Calculated properties

crystal; space group; system; theory; remark; result
WSeTe; -; sheet, +6% uniaxial strain along a shortest lattice vector, other dimensions held; vdW-DF2; -; calculated energy band gap 0.00 eV
In2ScYN4; R-3m, #166; R-3m configuration, 33% heteroatomic pairs; LDA; doubtful: it includes the strain energy of another functional's geometry; ΔEf -1.09 eV per atom
ordered Ga0.5In1.5O3; Cm, #8; (001) biaxial strain, ε = +1.6%; PBE; -; "unit cell dimension a 11.82 Å; cell parameter along the b axis 3.352 Å; cell parameter along the c axis 7.190 Å; crystal density 6.229 g/cm³; average nearest-neighbour interatomic distance 2.033 Å; shortest bond length from In to its first coordination sphere 2.050 Å"
Bi2Te3; -; two-dimensional crystal, -1% in-plane biaxial strain; PET-OMat-S+D3(BJ) (machine-learned potential); -; lowest zone-centre optic mode frequency (negative when imaginary) 34.82 cm-1